DFT results

TiRuAs (P-62m) by MS-PBEl -> E<sub>form</sub> -0.8 eV/atom
Al<sub>7</sub>GaN<sub>4</sub>As<sub>4</sub> (R3m), in the GaAl<sub>7</sub>N<sub>4</sub>P<sub>4</sub> lattice by HSE12s+SOC -> calculated energy band gap 0.0 eV
InTi<sub>2</sub>N MAX phase by DFT-HSE06 -> minimum optical phonon frequency ω<sub>min</sub> at the Γ point (imaginary modes negative) 65.59 cm^-1
Ga<sub>2</sub>LuY<sub>3</sub>B<sub>2</sub> (Cm) by MACE-MPA-0 (machine-learned potential) -> elastic-constant Debye temperature T<sub>D</sub> 314.8 K
YFrSe<sub>2</sub> (R-3m), under uniaxial strain of -1.6% in the [11-20] direction by DFT-PBEsol -> minimum optical phonon frequency ω<sub>min</sub> at the Γ point (imaginary modes negative) 48.36 cm^-1
Zn<sub>3</sub>Cd<sub>3</sub>S<sub>4</sub>Te<sub>2</sub> (P3m1) by Stillinger-Weber (force field) -> shear modulus (VRH average) 35.69 GPa, VRH-averaged elastic modulus E 92.59 GPa, elastic stiffness constant C<sub>11</sub> 134.8 GPa, elastic stiffness constant C<sub>12</sub> 55.39 GPa, elastic stiffness constant C<sub>13</sub> 45.87 GPa, elastic stiffness constant C<sub>33</sub> 122.1 GPa
Ti2SiPTe2 (No. 115) by rVV10 -> calculated energy band gap 0.0 eV
Zr<sub>2</sub>HfS<sub>3</sub>Se<sub>3</sub> (P3m1) by rVV10 -> mean atomic volume 24 Å³/atom
BaLaPd6Au4 (Immm) by DFT-PBEsol -> E<sub>form</sub> -0.5 eV/atom
niobium diphosphide (NbP<sub>2</sub>) (C2/m), (001) plane strained biaxially by +0.5% by DFT-r2SCAN -> mean atomic volume 16 Å³/atom
Cu2SnGeP4 (I-4) by DFT-r2SCAN -> mean atomic volume 20 Å³/atom
Hg<sub>4</sub>Se<sub>3</sub>Te (R-3m) by DFT (LDA) (remark: doubtful) -> electronic density of states near the Fermi level (within about 0.2 eV) 0.476 states/eV per atom